Computed values

## SrRu<sub>2</sub>Ga<sub>5</sub> in Immm, orthorhombic
PET-OMat-S (machine-learned potential) results
volume: 19.3 Å³ per atom

## HfTaAg in P4/nmm, tetragonal
PET-OMAD-S (machine-learned potential) results
volume: 18.4 Å³ per atom

## Na2PbSiSe4 in I-42m
rVV10 results
volume: 27.5 Å³ per atom

## Ir3PtCu in R3m, at 2.5 GPa
PBEsol results
volume: 13.7 Å³ per atom